Computed values

crystal & space group & case & theory & remark & result \\
\hline
Ag3Cu3Sn2 & Pmm2 & under -0.75% of biaxial strain in the (100) plane (on the ordered crystal's own axes) & PBE & - & density of states N(E) averaged over approximately E$_{F}$ ± 0.4 eV 0.249 states/eV per atom \\
BaFe$_{2}$Al$_{9}$ & P6/mmm, hexagonal & neutral Ba self-interstitial (Ba$_{i}$), simulation box of 24 atoms & SCAN & - & density of states N(E) averaged over approximately E$_{F}$ ± 0.4 eV 0.378 states/eV per atom \\
A15 V$_{3}$Si & - & - & PBEsol & doubtful & density of states N(E) averaged over approximately E$_{F}$ ± 0.4 eV 1.153 states/eV per atom \\
Al$_{2}$Cu & Cmcm, orthorhombic & neutral vacant Al site (Va$_{Al}$) (next to 6 Al and 6 Cu), simulation box of 36 atoms & r2SCAN & - & density of states N(E) averaged over approximately E$_{F}$ ± 0.4 eV 0.326 states/eV per atom \\
LiFeAs & P4/nmm & - & PW91 & - & density of states N(E) averaged over approximately E$_{F}$ ± 0.4 eV 0.604 states/eV per atom; spin polarization P close to the Fermi level -29.21 %; max. atomic spin moment m$_{s}$ 0.346 Bohr magnetons \\
GeSi$_{2}$C$_{2}$Sn & I-4m2, tetragonal & Bi substitutional on Sn (Bi$_{Sn}$), 1-in-5 replacement & r2SCAN & - & density of states N(E) averaged over approximately E$_{F}$ ± 0.4 eV 0.142 states/eV per atom \\
WTi3C4 & R-3m & - & r²SCAN+D3(BJ)-ATM & - & density of states N(E) averaged over approximately E$_{F}$ ± 0.4 eV 0.255 states/eV per atom \\
IrInBi & F-43m & - & TPSS & - & density of states N(E) averaged over approximately E$_{F}$ ± 0.4 eV 0.478 states/eV per atom \\
Ru2CoNi3Al6 & Cmmm & - & PBE & - & density of states N(E) averaged over approximately E$_{F}$ ± 0.4 eV 0.418 states/eV per atom; Voigt–Reuss–Hill shear modulus 92.91 GPa; Hill Young's modulus E$_{H}$ 237.1 GPa; ν$_{H}$ 0.276; speed of sound (longitudinal, polycrystalline) 6.738 km s⁻¹; polycrystalline transverse sound velocity 3.747 km s⁻¹ \\
Sn$_{3}$SiGe$_{4}$ & P-43m, cubic & - & LDA & - & density of states N(E) averaged over approximately E$_{F}$ ± 0.4 eV 0.058 states/eV per atom; ΔE$_{mix}$ vs. F-43m SiGe and F-43m SnGe 26.09 meV per atom \\
WN & P6$_{3}$mc, hexagonal & (10-10) surface plane, 10.0 Å thick layer & PBEsol & - & density of states N(E) averaged over approximately E$_{F}$ ± 0.4 eV 0.599 states/eV per atom \\
Hg$_{5}$STe$_{4}$ & R3m, rhombohedral & Cl substitutional on Te (Cl$_{Te}$) (site 3 of 4), dopant: Cl, 8.33% & TPSS & doubtful & density of states N(E) averaged over approximately E$_{F}$ ± 0.4 eV 0.105 states/eV per atom \\
BaSr$_{5}$GaBiO$_{2}$ & P4/mmm, tetragonal & - & PBE & - & density of states N(E) averaged over approximately E$_{F}$ ± 0.4 eV 0.263 states/eV per atom \\
Ca₂Cl₃PSn & P4/mmm, #123 & - & PBEsol & - & density of states N(E) averaged over approximately E$_{F}$ ± 0.4 eV 0.116 states/eV per atom \\
W$_{3}$AlC$_{2}$ & P6$_{3}$/mmc, hexagonal & In substitutional on Al (In$_{Al}$), dopant: In, 16.7% & LDA & - & density of states N(E) averaged over approximately E$_{F}$ ± 0.4 eV 0.601 states/eV per atom \\
HfZrNbS6 & Cm & P substituting for S (next to 1 Nb and 2 Zr), 16.7% P & PBE+D3(BJ) & - & density of states N(E) averaged over approximately E$_{F}$ ± 0.4 eV 0.181 states/eV per atom \\